First-principles data

Q: What does HSE06 on r2SCAN geometries give for an O atom (of a hydroxyl; neighbours Ga at 1.92 Å (which has 4 O), Zn at 2.09 Å (4 O), Zn at 2.14 Å (4 O); H at 1.004 Å; 1.0 Å from the defect) at interstitial H (charge +1; as a hydroxyl; nearest metals Ga at 2.5 Å, Zn at 2.5 Å, Zn at 2.5 Å, Zn at 2.6 Å and Zn at 2.9 Å) in amorphous In-Ga-Zn oxide (In:Ga:Zn = 1:1:4) (remark: such values missed their lab check; a learned potential made the glass)?
A: The quadrupole coupling C_Q of ¹⁷O is -4.48 MHz and the field-gradient asymmetry η is 0.28.

Task: estimate the r2SCAN+rVV10//rev-vdW-DF2 result for cyclo[CCHCH$_{2}$CHCHCHCHCH]* → cyclo[CCCH$_{2}$CHCHCHCHCH]* + H* on Si-terminated IrSi(011) (b < a < c) (remark: not checked against measurements).
Answer: reaction energy (each species adsorbed separately) 0.13 eV

Q: What does r2SCAN+rVV10 give for an N atom (bonded to H and 2 C) of gaseous diisopropylamine (HNiPr2) (isolated molecular species)?
A: The bond length N-H is 1.02 Å and the bond length N-C is 1.46 Å.

Q: What does transition-state theory on HSE06-D3(BJ)//r2SCAN+rVV10 give for the reaction MoCl5 → MoCl4(NH)* + Cl* (in which its Mo-Cl bond parts, with what it took from the surface in brackets) on AlN(0001) slab in which three of every four top aluminum atoms carry NH$_{2}$ and the fourth carries NH$_{3}$ (lateral cell area 1.00 nm², under 10 Pa of gas) (remark: r2SCAN+rVV10 missed its lab check on sticking probabilities; includes a surface proton's move; other bonds change too; the polar slab has an unscreened field; with estimated vibrations)?
A: The log10 of the net rate per site in s⁻¹, ignoring competing reactions (150 °C) is -6.0, the log10 of the net rate per site in s⁻¹, ignoring competing reactions (250 °C) is -2.5, the log10 of the net rate per site in s⁻¹, ignoring competing reactions (350 °C) is -2.0 and the log10 of the net rate per site in s⁻¹, ignoring competing reactions (450 °C) is -2.0.